formula & space group & system & theory & theoretical energy band gap [eV] \\
\hline
LaIr2Al2 & - & (100) film, about 8 Å thick (on the ordered crystal's own axes), with In for the outermost Al & HSE06 & 0.0 \\
(111) Ca$_{2}$RuH$_{6}$ surface & Fm$\bar{3}$m & d$_{slab}$ = 8.2 Å & HSE06 & 3.9 \\
ZrPd$_{6}$Sb & P4/mmm & - & HSE06 & 0.0 \\
Ta$_{2}$W$_{6}$NbMo & Amm2 & - & WC & 0.0 \\